DFT results

formula  space group  functional  remark  energy of mixing from V2OF4 and V2OH4 in the C2/c structure [meV/atom]
V4O2HF7  P1  r2SCAN  doubtful: the cell and its end members may not have kept one structure  9.480
V<sub>2</sub>OH<sub>2</sub>F<sub>2</sub>  C2/c, monoclinic  r2SCAN+rVV10  doubtful: the cell and its end members may not have kept one structure  35.57